DFT results

HSE06-D3(BJ)//r2SCAN+rVV10 run on amorphous HfO2 film surface with an areal OH density of 6.7/nm², reaction [C7H8N]* + HfCl4 → Cl* + [C7H8N]HfCl3 at a full inhibitor layer of p-toluidine (bound by toluidine + OH* → C7H8N* + H2O; 4.2 per nm²), 1.19 nm² periodic slab model (remark: not checked against measurements; one patch of a glass that a learned potential made) finished: E(adsorbed products) − E(separated reactants) = -0.34 eV, ΔE_rxn (separated reactants → separated products) = 0.53 eV